{"compound": "amorphous In-Zn mixed oxide with a molar In-to-Zn ratio of 5:1", "system": "In atom (bonded to 6 O; 2.57 Å from the defect) at interstitial H (charge +1; as a hydroxyl; nearest metals In at 2.6 Å, In at 2.6 Å, In at 2.6 Å, In at 2.8 Å and In at 3.4 Å)", "method": "LAK on r2SCAN geometries", "remark": "such values missed their lab check, which had only other elements; a learned potential made the glass", "C_Q(¹¹⁵In) [MHz]": 103}
{"compound": "a-In–Ga–Zn–O with cation ratio In:Ga:Zn = 3:2:1", "system": "In atom (bonded to 4 O at 2.04 to 2.12 Å), quenched sample no. 5, free of defects", "method": "r2SCAN with semicore states", "remark": "such values missed their lab check, which had only other elements; a learned potential made the glass", "C_Q(¹¹⁵In) [MHz]": -258}